HSE06 run on VSnPt2Se8 [C2/m] finished: calculated E_gap = 0.0 eV